crystal	system	method	remark	co-adsorption energy of both molecules before reaction (negative if bound) [eV]
a-SiO₂ surface, OH coverage 4.1 nm⁻²	etch step (*O)3Si(OH) + HF(g) + NH3(g) → (*O)2SiF(OH) + *OH + NH3(g) (HF breaking the Si-O back bond, with NH3 as the proton's relay), four-coordinate silicon site, initial bond distances to oxygen 1.60, 1.63, 1.64 and 1.64 Å, 1.45 nm² cell	r2SCAN+rVV10	not checked against measurements; a proton is already shared or passed in the adsorbed state; one patch of a glass that a learned potential made; one site of one small amorphous model; the surface is metastable, as it has a lower form	-1.83